DFT results

Calculations on RuIrSi4 (space group R-3m, No. 166) with DFT-PBEsol yield a density of states within about 0.2 eV of the Fermi level of 0.397 states/eV per atom. Calculations on Ga3Al3As5Sb (space group P3m1, No. 156) (+1% biaxial strain in the (0001) plane) with DFT-PBEsol yield an energy relative to the unstrained cell of 2.167 meV/atom and a mean in-plane stress, positive in tension of 1.444 GPa. Calculations on Al7P2As5 (space group R3m, No. 160) with DFT (LDA) yield a formation energy of -0.53 eV per atom. With DFT-PBE, we obtain for ordered Al0.75Ga0.25N (space group Pm, No. 6) (remark: without LO-TO splitting) a highest zone-center phonon of 716 cm⁻¹.